First-principles data

## gas-phase reaction B(iPr)Cl2 → BCl2 + iPr
CCSD(T)//PBE0-D3(BJ) results
remark: not checked against measurements
bond dissociation enthalpy at 298 K: 414.2 kJ/mol

## wurtzite GaN (P63mc), Se on N's site, charge +1
GGA-PBEsol results
distance from Se to Ga (the 3 nearest Ga): 2.30 Å
stretching force constant between Se and Ga (the 3 nearest Ga): 9.8 eV/Å²
distance from Se to Ga (the 4th nearest Ga): 2.33 Å
stretching force constant between Se and Ga (the 4th nearest Ga): 8.3 eV/Å²

## (0001) face of ruthenium with 25% of its hcp hollows filled by oxygen in a 2×2 superstructure, surface Ru atom (bonded to 9 Ru, and to N of the adsorbate; 1.1 Å below the adsorbate-free surface's top heavy atom; one of 2 alike) beside intact adsorbed Hf(NMe2)4, areal coverage of 0.99 per square nanometer
PBEsol ΔSCF on r2SCAN+rVV10 geometries results
remark: its lab check passed, but had no case like this
core-level Ru 3d5/2 binding energy (from the Fermi level, calibrated to one measured line): 279.72 eV
core-level Ru 3d5/2 binding-energy shift (relative to the substrate's own line): -0.27 eV

## surface reaction CCHC(C)O* + O* ⟶ CCC(C)O* + OH* on the Mo(110) slab
harmonic transition-state theory on r2SCAN+rVV10//rev-vdW-DF2 results
remark: the same calculation in rev-vdW-DF2 missed its lab check on barriers
log10 of the forward rate constant in s⁻¹ (200 °C, per site at unit coverages): -8.0
log10 of the forward rate constant in s⁻¹ (300 °C, per site at unit coverages): -4.3
log10 of the forward rate constant in s⁻¹ (400 °C, per site at unit coverages): -1.7
log10 of the backward rate constant in s⁻¹ (300 °C, per site at unit coverages): 5.3

## dissociative attachment process e + MoO<sub>2</sub>HCl → Cl⁻ + MoO<sub>2</sub>H in the gas phase
B2GP-PLYP-D3(BJ)//ωB97X-D3(BJ) results
remark: not checked against measurements
thermochemical threshold energy at 0 K: 1.09 eV

## CoSi2 (Fm-3m), Sn migration by the vacancy mechanism, on Si's site, paired with a vacancy of Si, rich limits set by the pure elements or spontaneous vacancies, ignoring other compounds
r²SCAN results
remark: this method missed its lab check; a structure wasn't relaxed in its final electronic state; diffusion in real samples may be far faster
activation energy of diffusion with equilibrium vacancies (Co-rich): 2.99 eV
activation energy of diffusion with equilibrium vacancies (Si-rich): 3.60 eV

## non-crystalline In–Ga–Zn oxide with [In]:[Ga]:[Zn] = 1:4:1, O atom (bonded to 3 Ga; 2.76 Å from the defect) at interstitial H (charge -1; as H on metal; nearest metals Ga at 1.6 Å, Ga at 2.5 Å, In at 2.7 Å, Ga at 2.9 Å and Ga at 3.4 Å)
HSE06 on r2SCAN geometries results
remark: such values missed their lab check; a learned potential made the glass; usually not the lowest form at this charge
quadrupole coupling C_Q of ¹⁷O: 5.01 MHz

## gaseous MoClBr, name: bromochloromolybdenum
ωB97X-D3(BJ) results
harmonic wavenumber (mode 1 of 3 in ascending order): 63 cm-1
harmonic wavenumber (mode 2 of 3 in ascending order): 287 cm-1
harmonic wavenumber (mode 3 of 3 in ascending order): 412 cm-1